Calculated properties

[DFT (PBEsol)] chalcopyrite zinc tin arsenide: formation enthalpy = -0.15 eV atom⁻¹; vs expt.: formation enthalpy -58.6 kJ/mol, or -0.152 eV/atom
[EAM (force field)] Ta₄MoWCo₂ (P4/mmm), 1/1 SL: polycrystalline shear modulus in the Voigt-Reuss-Hill approximation = 51.83 GPa, Hill-averaged Young's modulus = 140.8 GPa, Poisson's ratio from the Hill-averaged bulk and shear moduli = 0.359, aggregate compressional wave velocity VP = 4.010 km s⁻¹, isotropic aggregate VS = 1.881 km s⁻¹, Debye temperature from elastic wave velocities = 250.8 K
[DFT (PBEsol)] Y₃Si₂F (P4̄m2): computed band-gap energy = 0.00 eV
[DFT (PBEsol)] Ni₂SnBi (P6̄m2), 1/1 SL: electronic density of states near the Fermi level (within about 0.4 eV) = 0.525 states/eV per atom, polycrystalline shear modulus in the Voigt-Reuss-Hill approximation = 51.24 GPa, Hill-averaged Young's modulus = 134.1 GPa, highest zone-center phonon frequency of the computed cell = 250.3 cm^-1, Poisson's ratio from the Hill-averaged bulk and shear moduli = 0.308, aggregate compressional wave velocity VP = 4.211 km s⁻¹
[r²SCAN+D3(BJ)] In2Al2SbAs2P (Pmm2), 1 + 1 superlattice: CBM effective mass = 0.09 m_0
[MACE-MPA-0 (machine-learned potential)] TiSnO₄ (P4̄2₁m), 2/2 SL: average volume per atom = 11.6 Å³ per atom
[MS2] InS, sheet: electron affinity = 4.39 eV
[HSE06 hybrid DFT] KNaLi₂Te₂ (Pccm), 2/2 SL: computed band-gap energy = 3.13 eV
[PET-MAD-S 1.6 (machine-learned potential)] TaNbW₂Ge₂Si₆ (Pc), 2/2 SL: polycrystalline shear modulus in the Voigt-Reuss-Hill approximation = 147.1 GPa, Hill-averaged Young's modulus = 341.8 GPa, Poisson's ratio from the Hill-averaged bulk and shear moduli = 0.162, aggregate compressional wave velocity VP = 6.278 km s⁻¹, isotropic aggregate VS = 3.988 km s⁻¹, Debye temperature from elastic wave velocities = 538.0 K
[DFT (PBE)] Hf₂Zr₂NbVN₆ (P3m1), 1/1 SL (remark: not the ground state): magnetization M = 0.03 μ_B/atom
[DFT (PBEsol)] MgCdSeS (I2₁2₁2₁), 1/1 SL: hole effective mass (harmonic mean over directions) = 0.438 m_0
[HSEsol] InAl₂As₂P (P3m1): computed band-gap energy = 2.06 eV